optB88-vdW gives a L12 Rh₃Sc(111) slab (6.7 Å thick) a work function of 4.7 eV.